First-principles data

PW6B95-D3(BJ)//ωB97X-D3(BJ) predicts that the gas-phase reaction Hf(N(CH3)2)4 + SiH3NHSiH3 → Hf(N(SiH3)2)(N(CH3)2)3 + HN(CH3)2 (second reactant: a molecular model of an imide bridge; surface modeled: silicon nitride) (remark: not checked against measurements) has a molar reaction enthalpy ΔrH at T = 298 K of -37.0 kJ/mol. ωB97M-V//PBE0-D3(BJ) gives the gas-phase reaction Hf(NEt2)(OMe)3 → Hf(NHEt)(OMe)3 + C2H4 (remark: not checked against measurements) a ΔH(298 K) of reaction of 76.2 kJ/mol, a ΔG (298 K, 1 bar) of 28 kJ/mol, a ΔG (500 K, 1 bar) of -6 kJ/mol and a ΔG (700 K, 1 bar) of -39 kJ/mol. PBE0-D3(BJ)//ωB97X-D3(BJ) predicts that the gas-phase reaction Ru(C2H5)Cp(CO) + Si(OH)2(OSiH3)2 → RuH(OSi(OH)(OSiH3)2)(C2H5)Cp(CO) (second reactant: a molecular model of a geminal silanol; surface modeled: silica) (remark: not checked against measurements; a species has a lower, rearranged form) has a molar reaction enthalpy ΔrH at T = 298 K of 23.6 kJ/mol. ωB97M-V//PBE0-D3(BJ) gives the gas-phase reaction CoO → Co + O (remark: not checked against measurements; unsure, as CCSD(T) disagrees) an enthalpy change for the reaction at 298 K of 344.8 kJ/mol. r2SCAN-D4//PBE0-D3(BJ) gives the gas-phase reaction EtCpH → cyclo[C(CH2)CH2CHCHCH] + CH3 (EtCpH: 1-ethylcyclopentadiene) an enthalpy change for the reaction at 298 K of 248.0 kJ/mol. PW6B95-D3(BJ)//ωB97X-D3(BJ) predicts that the gas-phase protolysis Al(N(CH3)2)3 + HCOOH → Al(N(CH3)2)2(HCOO) + HN(CH3)2 has a molar reaction enthalpy ΔrH at T = 298 K of -108.6 kJ/mol. r2SCAN-D4//ωB97X-D3(BJ) predicts that the gas-phase ligand exchange IrCp(CO)2 + AlCl3 → IrCl(CO)2 + AlCpCl2 (remark: not checked against measurements) has a molar reaction enthalpy ΔrH at T = 298 K of 134.9 kJ/mol. ωB97M-V//ωB97X-D3(BJ) predicts that the gas-phase ligand exchange SiH3N(CH3)2 + Al(C2H5)3 → SiH2(CH2CH3)(N(CH3)2) + AlH(C2H5)2 (remark: not checked against measurements) has a molar reaction enthalpy ΔrH at T = 298 K of -11.6 kJ/mol, a reaction Gibbs energy ΔrG at 100 °C and 1 bar of -13.0 kJ/mol, a reaction Gibbs energy ΔrG at 200 °C and 1 bar of -13.6 kJ/mol, a reaction Gibbs energy ΔrG at 300 °C and 1 bar of -14.3 kJ/mol and a reaction Gibbs energy ΔrG at 400 °C and 1 bar of -15.0 kJ/mol. PW6B95-D3(BJ)//ωB97X-D3(BJ) predicts that the gas-phase abstraction Ru(EtCp)(dmpd) + OH → Ru(cyclo[C(CHCH3)CHCHCHCH])(dmpd) + H2O (dmpd: 2,4-dimethylpentadienyl) (remark: the same calculation in ωB97M-V missed its lab check on transition metals' reaction enthalpies) has a molar reaction enthalpy ΔrH at T = 298 K of -118.7 kJ/mol. optB88-vdW//PBE0-D3(BJ) predicts that the gas-phase reaction MoHCp(CO)3 → MoCp(CO)3 + H (remark: not checked against measurements) has an enthalpy change for the reaction at 298 K of 279.7 kJ/mol. CCSD(T)//ωB97X-D3(BJ) predicts that the gas-phase ligand-exchange reaction PtF6 + Si2H6 → PtHF5 + SiH3SiH2F (remark: not checked against measurements; a large T1 diagnostic; a species has a lower, rearranged form; strong spin-orbit coupling is left out) has a molar reaction enthalpy ΔrH at T = 298 K of -206.8 kJ/mol. PW6B95-D3(BJ)//ωB97X-D3(BJ) gives the gas-phase ligand exchange SiF4 + Al(C2H5)3 → SiF3CH2CH3 + Al(C2H5)2F (remark: not checked against measurements) a molar reaction enthalpy ΔrH at T = 298 K of -77.1 kJ/mol. ωB97M-V//PBE0-D3(BJ) predicts that the gas-phase reaction Ir(Me-amd)(chd) + H2 → IrH(chd) + HMe-amd (Me-amd: N,N'-dimethylacetamidinato, chd: 1,3-cyclohexadiene) (remark: not checked against measurements) has a ΔH(298 K) of reaction of 138.3 kJ/mol, a ΔG (298 K, 1 bar) of 118 kJ/mol, a ΔG (500 K, 1 bar) of 102 kJ/mol and a ΔG (700 K, 1 bar) of 86 kJ/mol. CCSD(T)//PBE0-D3(BJ) gives the gas-phase reaction SnBr4 + NH3 → SnBr3(NH2) + HBr (remark: not checked against measurements) a ΔH(298 K) of reaction of 82.5 kJ/mol. RPBE//PBE0-D3(BJ) predicts that the gas-phase reaction CH3CH2CH2N(CH3)CH3 → CH3CH2CH2 + N(CH3)2 (remark: not checked against measurements) has an enthalpy change for the reaction at 298 K of 261.0 kJ/mol. r2SCAN-D4//PBE0-D3(BJ) gives the gas-phase reaction Zr(tBu)4 → ZrH(tBu)3 + Me2C=CH2 (remark: not checked against measurements) a ΔH(298 K) of reaction of 83.6 kJ/mol. ωB97M(2)//PBE0-D3(BJ) gives the gas-phase reaction Ga(OMe)3 → GaH(OMe)2 + HCHO (remark: not checked against measurements) a ΔH(298 K) of reaction of 120.1 kJ/mol. PBE0-D3(BJ)//ωB97X-D3(BJ) predicts that the gas-phase ligand exchange SiH2Cl2 + Al(N(CH3)2)3 → SiHCl2N(CH3)2 + AlH(N(CH3)2)2 (remark: not checked against measurements) has a molar reaction enthalpy ΔrH at T = 298 K of -2.4 kJ/mol. ωB97M(2)//PBE0-D3(BJ) predicts that the gas-phase reaction S(OtBu)2 → S(OH)(OtBu) + Me2C=CH2 (remark: not checked against measurements) has a ΔH(298 K) of reaction of 80.9 kJ/mol. ωB97M(2)//PBE0-D3(BJ) predicts that the gas-phase reaction CH2C(OH)CHCO → CH2C(CH)OH + CO (remark: not checked against measurements; a species has a lower, rearranged form) has an enthalpy change for the reaction at 298 K of 289.0 kJ/mol. ωB97M-V//ωB97X-D3(BJ) predicts that the protonolysis reaction SiH2I2(g) + HCl(g) → SiHClI2(g) + H2(g) has a molar reaction enthalpy ΔrH at T = 298 K of -76.4 kJ/mol, a reaction Gibbs energy ΔrG at 100 °C and 1 bar of -68.9 kJ/mol, a reaction Gibbs energy ΔrG at 200 °C and 1 bar of -67.1 kJ/mol, a reaction Gibbs energy ΔrG at 300 °C and 1 bar of -65.5 kJ/mol and a reaction Gibbs energy ΔrG at 400 °C and 1 bar of -64.1 kJ/mol. ωB97M-V//PBE0-D3(BJ) gives the gas-phase reaction W(NMe2)6 → WH(NMe2)5 + MeN=CH2 (remark: not checked against measurements) a ΔH(298 K) of reaction of 162.8 kJ/mol, a ΔG (298 K, 1 bar) of 95 kJ/mol, a ΔG (500 K, 1 bar) of 50 kJ/mol and a ΔG (700 K, 1 bar) of 7 kJ/mol. PBE0-D3(BJ)//ωB97X-D3(BJ) gives the gas-phase abstraction reaction of SiHCl3 with NH2 to give SiCl3 and NH3 a molar reaction enthalpy ΔrH at T = 298 K of -69.9 kJ/mol. PBE0-D3(BJ) gives the gas-phase reaction La(acac)3 + H2O → La(OH)(acac)2 + Hacac (acac: acetylacetonato) (remark: not checked against measurements) a ΔH(298 K) of reaction of 76.4 kJ/mol and a ΔS(298 K, 1 bar) for the reaction of 51 J/(mol K). CCSD(T)//ωB97X-D3(BJ) predicts that the gas-phase ligand-exchange reaction AlF3 + AlI3 → AlF2I + AlFI2 (remark: not checked against measurements) has a molar reaction enthalpy ΔrH at T = 298 K of 5.3 kJ/mol. ωB97M(2)//PBE0-D3(BJ) gives the gas-phase reaction Ru(Me-amd)2 + H2O → Ru(OH)(Me-amd) + HMe-amd (Me-amd: N,N'-dimethylacetamidinato) (remark: not checked against measurements) a ΔH(298 K) of reaction of 134.8 kJ/mol. PBE0-D3(BJ)//ωB97X-D3(BJ) predicts that the gas-phase reaction SiCl3(CH2CH2CH3) + Si(NH2)(OSiH3)3 → SiCl2(NH2)(CH2CH2CH3) + SiCl(OSiH3)3 (second reactant: a molecular model of an amino group on oxide; surface modeled: silicon oxynitride) (remark: not checked against measurements) has a molar reaction enthalpy ΔrH at T = 298 K of -2.1 kJ/mol. PW6B95-D3(BJ)//ωB97X-D3(BJ) gives the gas-phase ligand exchange TiBr4 + SiCl4 → TiBr3Cl + SiBrCl3 (remark: not checked against measurements) a molar reaction enthalpy ΔrH at T = 298 K of 8.2 kJ/mol. ωB97M(2)//PBE0-D3(BJ) predicts that the gas-phase reaction Ti(iBu)4 → TiH(iBu)3 + Me2C=CH2 (remark: not checked against measurements) has a ΔH(298 K) of reaction of 118.6 kJ/mol. PBE0-D3(BJ) predicts that the gas-phase reaction Al(CH3CH(CH2)CH3)2(N(CH3)2) → Al(CH3CH(CH2)CH3)2 + N(CH3)2 (remark: not checked against measurements) has an enthalpy change for the reaction at 298 K of 375.5 kJ/mol and a reaction entropy change, ΔSr, at 298 K and 1 bar of 193 J/(mol K). PBE0-D3(BJ) gives the gas-phase reaction CdEt2 → CdHEt + C2H4 (remark: not checked against measurements) a ΔH(298 K) of reaction of 102.3 kJ/mol and a ΔS(298 K, 1 bar) for the reaction of 139 J/(mol K). r2SCAN+rVV10//PBE0-D3(BJ) gives the gas-phase reaction SiCl3OH → SiCl3O + H (remark: not checked against measurements) an enthalpy change for the reaction at 298 K of 492.0 kJ/mol.